gaseous CF2BrI, name: bromodifluoroiodomethane
functional: ωB97X-D3(BJ)
θ_F-C-I: 110 deg